Simulation summary

| crystal | space group | functional | hyperbolic bandwidth [eV] | average imaginary part of the interband relative permittivity (800–2500 nm) |
|---|---|---|---|---|
| epsilon-NiIn | - | DFT (r2SCAN) | 0.00 | 32 |
| Ni$_{4}$CuGa$_{3}$ | P4/mmm | DFT (r2SCAN) | 0.00 | 20 |
| Sc$_{2}$IrZn$_{16}$ | R3m | DFT (r2SCAN) | 0.00 | 56 |
| VNi$_{15}$Sn$_{4}$ | P4/mmm | DFT (r2SCAN) | 0.00 | 67 |
| Zr$_{2}$IrSi | Amm2 | DFT (r2SCAN) | 0.00 | 36 |
| Ca2PdZn | P21/m | DFT (r2SCAN) | 0.00 | 27 |
| Y$_{5}$P$_{4}$Se | Immm | DFT (r2SCAN) | 0.00 | 2.2 |
| MgCuAl | Fmmm | DFT (r2SCAN) | 0.00 | 53 |
| Ce2RhN3 | Immm | DFT (r2SCAN) | 0.00 | 21 |
| Ca2YAl | P4mm | DFT (r2SCAN) | 0.00 | 39 |
| UNbB$_{4}$ | P6/mmm | DFT (r2SCAN) | 0.00 | 51 |
| Ca4Al2Sn5 | P2/m | DFT (r2SCAN) | 0.00 | 27 |
| Mg4PtSn3 | P4/mmm | DFT (r2SCAN) | 0.00 | 40 |
| LaGa$_{2}$Ge$_{2}$ | I4/mmm | DFT (r2SCAN) | 0.43 | 31 |
| ZrTiNb | C2/m | DFT (r2SCAN) | 0.00 | 63 |
| FeNi$_{4}$ | Immm | DFT (r2SCAN) | 0.00 | 36 |
| Sr$_{2}$Ir$_{3}$Sn | R$\bar{3}$m | DFT (r2SCAN) | 0.00 | 51 |
| Hf4AuGaN2 | P-6m2 | DFT (r2SCAN) | 0.00 | 35 |
| TiNbO$_{4}$ | Cmmm | r²SCAN+U | 0.00 | 4.2 |
| PtZnGe | P4/nmm | DFT (r2SCAN) | 0.00 | 43 |
| Mg$_{2}$B | R$\bar{3}$m | DFT (r2SCAN) | 0.40 | 49 |
| Ni$_{5}$RhZn$_{4}$ | P4/mmm | DFT (r2SCAN) | 0.00 | 41 |
| Y$_{2}$Cu$_{4}$ZnGe$_{3}$ | P$\bar{4}$m2 | DFT (r2SCAN) | 0.00 | 32 |
| Sr$_{2}$Ir$_{2}$GaSn$_{3}$ | Cm | DFT (r2SCAN) | 0.00 | 27 |
| Ag$_{4}$Zn$_{15}$Al | P4/mmm | DFT (r2SCAN) | 0.00 | 64 |
| Sn2SbO6 | P42/mnm | DFT (r2SCAN) | 0.00 | 1.5 |
| MgCu$_{9}$In$_{2}$ | R$\bar{3}$m | DFT (r2SCAN) | 0.00 | 41 |
| BaMg$_{2}$Ga | P4/nmm | DFT (r2SCAN) | 0.00 | 32 |
| La$_{2}$Ag$_{2}$In | P4/mbm | DFT (r2SCAN) | 0.00 | 35 |
| Ba2Rh3AgBi4 | P-4m2 | r²SCAN+rVV10 | 0.00 | 30 |
| ZrFeAl | Imma | DFT (r2SCAN) | 0.00 | 38 |
| YAl$_{2}$Sn$_{2}$ | Cmcm | DFT (r2SCAN) | 0.00 | 82 |